We ran r²SCAN on Ge₄Hf₂V₃ (P2₁/c, monoclinic) and found that its DOS at EF is 0.51 per eV per atom.
We ran r²SCAN on NbFeAl (Imma) and found that its DOS at EF is 0.61 per eV per atom.
When InMgSc₆ (P4/mmm, tetragonal) is calculated with r²SCAN, the DOS at EF is 0.87 per eV per atom.
When ScRhAl (Imma) is calculated with r²SCAN, the DOS at EF is 0.63 per eV per atom.
We ran r²SCAN on Ca₃P₄Pt₂ (C2/m, monoclinic) and found that its DOS at EF is 0.34 per eV per atom.
When Ga₉Ho₃Pd₂ (Immm, orthorhombic) is calculated with r²SCAN, the DOS at EF is 0.17 per eV per atom.
We ran r²SCAN on Ge₄La₃Pd₄ (Immm, orthorhombic) and found that its DOS at EF is 0.64 per eV per atom.
When Al₂CoGa (Cmcm, orthorhombic) is calculated with r²SCAN, the DOS at EF is 0.19 per eV per atom.
When CCrGaMn (P-3m1, trigonal) is calculated with r²SCAN, the DOS at EF is 0.39 per eV per atom.
When Ge₂Mn₃SiTi₃ (P-62m, hexagonal) is calculated with r²SCAN, the DOS at EF is 0.42 per eV per atom.
We ran r²SCAN on NiPd₂Sn₆ (P2₁/c, monoclinic) and found that its DOS at EF is 0.37 per eV per atom.
When Ag₂BaNi₃ (P6/mmm, hexagonal) is calculated with r²SCAN, the DOS at EF is 0.86 per eV per atom.